According to TM, ZrAg3 (Pm-3m) has a formation energy per atom of 0.22 eV/atom.
According to TPSS, strontium ruthenium rhodium oxide (Sr2RuRhO6) (R-3, No. 148) has a total magnetic moment per atom of 0.30 μB/atom.
At the MACE-MPA-0 (machine-learned potential) level, PtNi3Al4 intermetallic (Im-3m, No. 229) shows a polycrystalline longitudinal elastic wave velocity v_l of 5.516 km/s, a polycrystalline shear wave velocity of 2.431 km/s and a θ_D from the mean sound velocity of 349.2 K.
According to GGA-PBEsol, NiGe2 (C2/m) has a V/N of 14.8 Å^3/atom.
According to LDA, CrAs2Se6 (R3) (+2.4% biaxial strain in the (0001) plane, other dimensions held) (remark: doubtful: the run may have ended in a false, metastable or unconverged electronic or spin state) has a total magnetic moment per atom of 0.00 μB/atom.
At the EAM (force field) level, NiAu8 (I4/mmm) shows a second-order elastic constant C44 of 48.69 GPa, a ν_H of 0.410, a polycrystalline longitudinal elastic wave velocity v_l of 3.389 km/s, a polycrystalline shear wave velocity of 1.326 km/s and a θ_D from the mean sound velocity of 176.2 K.
According to HSE, ordered AlP0.5As0.5 (R3m, No. 160) (under biaxial strain of -2.4% in the (10-10) plane) has a lattice parameter a of 6.731 Å, a cell parameter along the b axis of 3.965 Å, a c-axis lattice parameter of 6.655 Å, a density of 3.170 g/cc, a ⟨d_NN⟩ of 2.361 Å and a shortest center-to-vertex distance in the Al coordination polyhedron of 2.335 Å.
At the r²SCAN level, barium neodymium vanadium oxide (BaNdV2O5) (P4/mmm, No. 123) shows a computed energy gap of 0.00 eV.
According to RPA@r2SCAN, AgZn5 intermetallic (F-43m, No. 216) has a relative energy E_rel (reference: P-62m structure) of 87.99 meV per atom.
At the HSE06+BSE level, Cd3HgS4 (Amm2) (+1.5% biaxial strain in the (010) plane) shows a median optical excitation energy of 4.421 eV.
At the PET-OMat-S (machine-learned potential) level, yttrium tungsten nitride (YWN3) (R3c, No. 161) shows a second-order elastic constant C44 of 33.92 GPa, a ν_H of 0.366, a polycrystalline longitudinal elastic wave velocity v_l of 5.306 km/s, a polycrystalline shear wave velocity of 2.442 km/s and a θ_D from the mean sound velocity of 353.6 K.
According to GGA-PBEsol, Al2B6N5P3 (P3m1, No. 156) (-2% uniaxial deformation along [1-100]) has a reflectivity at 589 nm of 22.76 %, a RI at 589 nm of 2.823, an absorption index k at 589 nm of 0.055, a RI at 193 nm of 3.001 and an absorption index k at 193 nm of 1.519.
According to GGA-PBEsol, barium bismuth sulfide (Ba4Bi2S) (I4/mmm, No. 139) (pressure: 1.5 GPa) has a V/N of 41.2 Å^3/atom.
At the PET-MAD-S 1.6 (machine-learned potential) level, Au2AgSn4 (R-3m) shows a compression modulus of 70 GPa.
According to PBEsol+DMFT, Cs2MnF5 (P4/mmm) (+0.5% biaxial strain in the (001) plane) (remark: not the ground state) has a maximum dynamically screened moment of a d shell in the paramagnetic state of 3.918 μB and a max. d-shell μ_inst of 3.969 μB.
At the r²SCAN level, In4SiO8 (C2/m) shows a V/N of 13.0 Å^3/atom.
At the rev-vdW-DF2 level, S (Cmcm) (at 3 GPa) shows a computed smallest direct gap of 0.871 eV.
At the HSE level, nickel tungsten antimonide (NiWSb2) (P63/mmc, No. 194) shows a N(E) within ~0.2 eV of E_F of 0.267 states/eV per atom.
At the MS0 level, SnGe2Pb2 (Imm2) shows a N(E) within ~0.2 eV of E_F of 0.178 states/eV per atom.
According to HSE06+D3(BJ), tantalum disulphide (Fmm2, No. 42) has a N(E) within ~0.2 eV of E_F of 0.588 states/eV per atom and a mean carrier speed at the Fermi energy of 3.494 10⁵ m/s.
According to rev-vdW-DF2, GeSi4C (P3m1, No. 156) has a formation energy per atom of 0.36 eV/atom.
According to MS2, AgGa2PSe2 (I-4m2, No. 119) has a computed energy gap of 0.67 eV.
According to GGA-PBEsol, Sc4Bi3S (Cmmm) has a formation energy per atom of -0.97 eV/atom.
At the optPBE-vdW level, La3Ni2Sn7 intermetallic (Cmmm, No. 65) (-0.8% uniaxial deformation along [010]) shows a N(E) within ~0.4 eV of E_F of 0.453 states/eV per atom.
At the r²SCAN level, Ag2Cu5 intermetallic (I4/mmm, No. 139) (starting from the I4/mmm structure) shows a lattice parameter a of 2.785 Å, a c-axis lattice parameter of 23.71 Å, a density of 9.631 g/cc, a ⟨d_NN⟩ of 2.537 Å and a minimum Ag–neighbor distance d_min of 2.709 Å.
At the PET-OMAD-S+D3(BJ) (machine-learned potential) level, scandium(III) iodide (P63/m, No. 176) (starting from the P63/m structure) (remark: doubtful: it relaxed to a cell whose proportions differ from the given one's by over 8%) shows a V/N of 35.1 Å^3/atom.
At the vdW-DF-cx level, SrMnIn3 (Pm-3m) shows a highest spin moment of any atom of 2.652 μB.
According to LDA, HfSn2 intermetallic (Cmcm, No. 63) (shear strain of +4.5% between the [001] and [010] directions) has a reflectivity at 589 nm of 57.73 %, a RI at 589 nm of 4.061, an absorption index k at 589 nm of 3.580, a RI at 193 nm of 0.752 and an absorption index k at 193 nm of 2.744.
According to GGA-PBEsol, ZnCd5S2Te4 (P3m1, No. 156) has a second-order elastic constant C33 of 82.81 GPa, a second-order elastic constant C44 of 12.58 GPa, a ν_H of 0.354, a polycrystalline longitudinal elastic wave velocity v_l of 3.482 km/s, a polycrystalline shear wave velocity of 1.653 km/s and a θ_D from the mean sound velocity of 178.5 K.
At the SevenNet-l3i5 (machine-learned potential) level, rubidium thulium selenide (RbTmSe2) (R-3m, No. 166) shows a lowest optical-branch frequency at the BZ center (negative for an imaginary mode) of 58.65 cm⁻¹.
According to LAK, RhCo2Ir2Al5 (P4/mmm) has a total magnetic moment per atom of 0.08 μB/atom.
At the GGA-PBEsol level, In3GaP4 (I-42m) (on the lattice of In3GaAs4) shows a compression modulus of 40 GPa.